DFT results

We ran PBE+D3(BJ) on SnCuO₂ (P4mm) and found that its density is 5.909 g/cm³, its mean distance to the nearest neighbour is 2.036 Å, its lattice constant a is 3.862 Å, its lattice constant c is 4.037 Å and its mean distance from the Cu site to its 4 nearest neighbours is 1.964 Å.
When BaSr2Hf3O9 (P4/mmm) is calculated with r2SCAN, the density is 7.824 g/cm³, the mean distance to the nearest neighbour is 2.225 Å, the lattice constant a is 4.125 Å, the lattice constant c is 12.38 Å and the mean distance from the Hf site to its 6 nearest neighbours is 2.063 Å.
We ran rVV10 on WS2 (Pnma) and found that its density is 7.195 g/cm³, its mean distance to the nearest neighbour is 2.444 Å, its lattice constant a is 5.777 Å, its lattice constant b is 3.282 Å, its lattice constant c is 12.07 Å and its mean distance from the S site to its 3 nearest neighbours is 2.472 Å. In the lab, WS2 (P63/mmc) shows a density of 7.73 g/cm³.
We ran PBE on MgTaOs2C4 (P4mm) and found that its density is 10.94 g/cm³, its mean distance to the nearest neighbour is 1.765 Å, its lattice constant a is 3.619 Å, its lattice constant c is 7.344 Å and its mean distance from the Ta site to its first shell of neighbours is 1.910 Å.